First-principles data

the reactant complex of the gas-phase protolysis TaH3Cp2 + CH3C(O)OH → TaH3(CH3C(O)O)Cp + CpH (singlet state) was studied in ωB97X-D3(BJ), where its H–C distance (bond formed in the reaction) equals 2.89 Å and its Mayer bond order of the H–C bond formed in the reaction equals 0.00.
Within ωB97X-D3(BJ), the activated complex in the gas-phase protolytic reaction between SiI2(CH3)2 and HI that yields SiI3CH3 and CH4 (via the spin-singlet route) is found to have a length of the forming H–C bond of 1.22 Å and a Mayer bond order (MBO) of the H–C bond being formed of 0.52.